Simulation summary

| compound | symmetry | system | method | remark | result |
|---|---|---|---|---|---|
| Gd3ScO6 | Cmc21 | - | DFT (r2SCAN) | - | phonon MFP at 50% of cumulative κL at 300 K from the Boltzmann transport equation with r2SCAN 55.0 nm; proportion of heat-carrying phonon scattering due to four-phonon interactions in an r2SCAN BTE calculation at 300 K 7.0 %; r2SCAN-calculated κph/CLTE at T = 300 K 0.45 MW/m |
| PdNiLiSb | P4/nmm, no. 129 | (100) surface plane, no spin | DFT-PBEsol | - | surface energy per unit area 0.97 J m⁻² |
| BaTlO3 | Imma, no. 74 | - | r²SCAN, at 300 K with vibrations | - | r2SCAN volume at 300 K including vibrational effects 16.06 Å^3/atom |
| Rh5FeMg4 | P4/mmm, no. 123 | (110) surface plane | DFT (r2SCAN) | - | surface energy per unit area 1.81 J m⁻² |
| CsCuHfTe3 | Cmcm | (011) surface | r²SCAN+rVV10 | - | surface energy per unit area 0.40 J m⁻² |
| Zr4MgLiN6 | Pmmm, no. 47 | - | DFT (r2SCAN) | - | mean atomic volume 11.6 Å^3/atom |
| Ni3CaO7 | R-3, no. 148 | - | r²SCAN+U | - | crystal density 4.42 g/cm³; decomposition energy (negative if stable) 88 meV atom⁻¹ |
| CdIn4P4Se | R3m | temperature: 300 | Boltzmann equation in r²SCAN+rVV10 | - | average lattice thermal conductivity at 300 K (r2SCAN+rVV10) 12.5 W m⁻¹ K⁻¹; 300 K lattice thermal conductivity (LTC) in the lowest-κ direction from r2SCAN Boltzmann transport calculations 8.35 W m⁻¹ K⁻¹; κph anisotropy ratio (max/min, 300 K, r2SCAN-BTE) 1.75; average relative linewidth ⟨Γ/ω⟩ at 300 K from the r2SCAN phonon Boltzmann equation 0.79 %; relative coherence contribution to the lattice thermal conductivity at 300 K (BTE, r2SCAN) 0.62 % |
| SiB4O8 | Pba2, no. 32 | - | DFT (r2SCAN) | - | mean atomic volume 8.1 Å^3/atom |
| AgAsS | Pnma, no. 62 | - | DFT (r2SCAN) | - | ΔEf -0.12 eV/atom |
| MoLiOCl2F3 | C2/m, no. 12 | (021) surface plane | r²SCAN+rVV10 | - | surface energy per unit area 0.13 J m⁻² |
| IrBi6O12 | R-3, no. 148 | temperature: 300 | Boltzmann equation in r²SCAN | without scattering by spins | r2SCAN direction-averaged lattice thermal conductivity κL at 300 K 1.93 W m⁻¹ K⁻¹; 300 K lattice thermal conductivity (LTC) in the lowest-κ direction from r2SCAN Boltzmann transport calculations 1.71 W m⁻¹ K⁻¹; κph anisotropy ratio (max/min, 300 K, r2SCAN-BTE) 1.39 |